crystal; symmetry; case; experiment; theory; remark; formation energy [eV per atom]
TiTe; P-6m2, #187; -; -; RPA@r²SCAN; -; -0.74
HfTiGe4; Amm2, #38; -; -; PET-MAD-S 1.6 (machine-learned potential); -; -0.44
D019 WIr3; -; -; -; DFT-LDA; doubtful: it includes the strain energy of another functional's geometry; -0.34
MgCu2SnSe4; P-42m; -; -; DFT-LDA; -; -0.49
Sr3CaAg2Sb2; P-4m2, #115; -; -; MACE-MPA-0 (machine-learned potential); -; -0.69
BaPb2; P-3m1, #164; -; -; MS2; doubtful: it includes the strain energy of another functional's geometry; -0.53
Cu2AlGaTe4; I-4, #82; SL with (m, n) = (1, 1); -; DFT-LDA; doubtful: it includes the strain energy of another functional's geometry; -0.17
W2HfVS8; Pma2; 2 + 2 superlattice; -; rev-vdW-DF2; -; -1.04
HfNbS2Te2; P3m1, #156; -; -; r²SCAN+rVV10; -; -1.11
TaRhCu; I4mm, #107; -; -; mBEEF; doubtful: it includes the strain energy of another functional's geometry; -0.30
Nb2CoIrSi2; P-4m2, #115; SL with (m, n) = (1, 1); -; RPA@r²SCAN; -; -0.61
Sn2Bi2Te3Se3; P-1; 2 + 2 superlattice; -; rev-vdW-DF2; -; -0.28
Lu2NbVCo8; P-4m2, #115; SL with (m, n) = (1, 1); -; WC; doubtful: it includes the strain energy of another functional's geometry; -0.15
NbIr3; P63/mmc; -; -; HSE; doubtful: it includes the strain energy of another functional's geometry; -0.78
AlSe; I4/mmm, #139; -; -; RPA@r²SCAN; -; -0.75
TiCoPdIn; P4/nmm; -; -; r²SCAN; doubtful: it includes the strain energy of another functional's geometry; -0.44
Cd4Ag; I4/m, #87; -; -; DFT-LDA; doubtful: it includes the strain energy of another functional's geometry; 0.03
Ti4CO2N; P4/mmm, #123; SL with (m, n) = (2, 2); -; HSE; doubtful: it includes the strain energy of another functional's geometry; -1.96
Ti6InSn; P21/m, #11; SL with (m, n) = (2, 2); -; GGA-PBEsol; -; -0.26
PdNi2; P-3m1, #164; -; -; MACE-MPA-0 (machine-learned potential); -; 0.08
Lu2BiO2; I4/mmm; -; -; r²SCAN; -; -2.89
Zr4CuP; P4/mcc, #124; -; -; GGA-PBEsol; -; -0.63
SrCaMgH6; P3m1, #156; SL with (m, n) = (1, 1); -; PET-OMat-S (machine-learned potential); -; -0.43
Cu2Ni2InSb; Imm2, #44; SL with (m, n) = (1, 1); -; LAK; doubtful: it includes the strain energy of another functional's geometry; 0.15
CsTlPdSe2; Imm2, #44; -; -; r²SCAN-L; doubtful: it includes the strain energy of another functional's geometry; -0.71
NbVC2; Pmmn, #59; SL with (m, n) = (2, 2); -; r²SCAN; -; -0.59
Mg2TiVIr2Zn2; Pmn21, #31; SL with (m, n) = (2, 2); -; SevenNet-0 (machine-learned potential); -; -0.36
Cr8InGa; P4/m; 1 + 1 superlattice; -; r²SCAN+rVV10; "not the ground state; doubtful: it includes the strain energy of another functional's geometry"; 0.33
Hf2Nb2C2SeS; P-6m2, #187; SL with (m, n) = (1, 1); -; GGA-PBEsol; -; -1.11
Ag2BiSb; Pmma, #51; SL with (m, n) = (1, 1); -; rSCAN; doubtful: it includes the strain energy of another functional's geometry; 0.12
B1 ScN; -; -; formation enthalpy -284.5 kJ/mol (single crystal, 298 K); PET-OMat-S (machine-learned potential); -; -1.97
SrCaO2; R-3m, #166; SL with (m, n) = (2, 2); -; GGA-PBEsol; -; -2.92